Calculated properties

Task: estimate the r2SCAN+U result for H2 Mn1 O3 (Cm).
Answer: magnetic moment per atom 0.00 μ_B/atom